First-principles data

Crystal  Symmetry  System  Method  Remark  Result
neutral Rh atom interacting with a neutral Bi atom in vacuum  -  lowest electronic state found, head-on collision, vs. center-of-mass energy  scalar-relativistic LDA  not checked against measurements  r_min(E = 300 eV) 1.009 Å; r_min(E = 1000 eV) 0.757 Å; r_min(E = 3000 eV) 0.556 Å
V_O near the Si4O5N2/Si(001) interface  -  0.3 Å into the amorphous Si4O5N2 from interface 1, total charge 0, reaction: Si-Si + HCl → Si-Cl + H-Si  r2SCAN+rVV10  one path at one site in one model; not checked against measurements  ΔE‡ (forward) 1.60 eV; E_a,rev 1.52 eV; energy of reaction (final minus initial state) 0.08 eV
4H-silicon carbide  -  Si self-interstitial (Si_i), 4H polytype, charge +2, atom: Si with 3 C at 1.86 Å and 6 Si at 2.30 to 2.36 Å, part of the defect  PBEsol ΔSCF on r2SCAN geometries  such values missed their lab check; the frozen core may make Si's shifts 10 to 20% too large  Si 2p core-level shift with respect to the site-averaged pristine bulk value 0.85 eV
gaseous GeMeCl3  -  name: trichloro(methyl)germane  ωB97M-V//ωB97X-D3(BJ)  -  Cl 3p contribution to the orbital from which the electron is removed in vertical ionisation 65 %; C 2p contribution to the orbital from which the electron is removed in vertical ionisation 27 %; RMS radius of the orbital vacated by vertical ionization 2.2 Å
tin replacing ruthenium at a Σ5 (310)[001] symmetrical tilt boundary in CsCl-structured RuAl  -  solute concentration per unit boundary area: 3.55 nm⁻²  r2SCAN + Landauer transport  this method missed its lab check on pure metals' clean boundaries; may not be converged  solute-induced increase in specific grain boundary resistance 0.13 fΩ m²; RA 2.52 fΩ m²; average electron reflection coefficient 76.7 %; area-normalized Landauer conductance 0.3041 ×10¹⁵ S/m²
H2O adsorbed on hydroxylated anatase TiO2(001), with 4.7 terminal OH per nm²  -  coverage 0.78 per nm², intact  ωB97M-V//r2SCAN+rVV10  not checked against measurements; the real surface's reconstruction is left out  adsorption energy E_ads (negative = exothermic) -0.60 eV
rock-salt MgO supercell with 1 of its 16 Mg atoms replaced by Be  -  (111) film clamped to the lattice of TiN, space group Cm, pseudocubic axes a ≤ b ≤ c  LDA  the same calculation in r2SCAN+rVV10 missed its lab check; r2SCAN+rVV10 missed a lab check of how strain shifts anatase's soft mode  a-axis soft-mode frequency 384 cm^-1; soft-mode wavenumber along b 384 cm^-1; polar soft-mode frequency ω_SM along c 384 cm^-1; soft-mode fraction of the ionic dielectric constant along a 0.13; fractional soft-mode contribution to ε_ion along b 0.13; fraction of the c-axis ionic permittivity due to the soft mode 0.13
amorphous InGaZnO4 with a low mass density of 4.75 g cm⁻³  -  O atom (bonded to 1 In, 1 Ga and 1 Zn; 2.77 Å from the defect) at interstitial H (charge -1; as H on metal; nearest metals In at 1.7 Å, Ga at 2.8 Å, Ga at 3.5 Å and Zn at 3.7 Å)  LAK on r2SCAN geometries  such values missed their lab check; a learned potential made the glass; usually not the lowest form at this charge; the sign means little, as η is near 1  NQCC C_Q for ¹⁷O 4.58 MHz
F at the Σ13 (510)[001] symmetric tilt grain boundary in bcc Mo  -  one solute atom per 0.76 nm²  GGA-PBEsol  only its sign in r2SCAN was checked against measurements  solute-induced change in the work of separation per solute atom in the Rice-Wang model, lowest-energy site on either fracture surface (negative = embrittling) -2.88 eV
gas-phase ligand exchange Cu(iPr-amd) + Al(CH3)3 → Cu(CH3) + Al(iPr-amd)(CH3)2  -  iPr-amd: N,N'-diisopropylacetamidinate  PBE0-D3(BJ)//ωB97X-D3(BJ)  not checked against measurements  298 K reaction enthalpy -128.5 kJ/mol
the gas-phase dissociative electron attachment e⁻ + MoCp(NH2) → MoCp⁻ + NH2  -  -  CCSD(T)//ωB97X-D3(BJ)  not checked against measurements  0 K thermochemical threshold energy 3.27 eV
diamond cubic silicon  Fd-3m, cubic  defect pair of a substitutional B dopant and a vacancy (B_Si–Vac_Si), charge 0, spin 1/2, about Cs symmetry, nucleus: Si with 4 Si at 2.36 Å, 5.89 Å from the atom with the most spin  HSE  -  spin density integrated over the atom's Voronoi cell 0.013 electrons; spin-up minus spin-down s occupation in the atom's PAW sphere 0.001 electrons; PAW-sphere p spin population of the atom 0.004 electrons
SrHfO3 (perovskite, 8 f.u. cell, 1 Sc in place of Hf, 1 F in place of O)  -  zero-stress geometry in P1, lowest-energy atomic arrangement found, axes chosen so that a_pc ≤ b_pc ≤ c_pc  r2SCAN+rVV10  not checked against measurements  unit-cell edge length a 4.075 Å; unit-cell dimension b 4.075 Å; lattice parameter c 4.076 Å; volume per formula unit 67.67 Å3; mean angle subtended at a shared anion by adjacent octahedral cations 157.2 degrees; maximum lattice angle deviation from 90° 0.2 degrees
gaseous MoO(acac)⁺  -  cation of: (acetylacetonato)oxomolybdenum  ωB97M-V//ωB97X-D3(BJ)  -  multiplicity of the electronic ground state 3
SiO2 film on Si3N4  -  N atom (bonded to 4 Si at 1.79 to 2.03 Å; 4.6 Å from the defect's centre; 3.0 Å into the amorphous Si3N4 from the interface) at an O vacancy (charge +2; 0.4 Å into the amorphous Si3N4 from the interface) in a stack  HSE  one small model of the interface  IAO partial charge on N in the ground state -1.01 e
gaseous 1-C4H8  -  name: 1-butene  binary-encounter-Bethe (BEB) theory on Hartree-Fock orbitals with an ωB97M-V threshold  not checked against measurements  peak position of the electron-impact ionization cross section 74 eV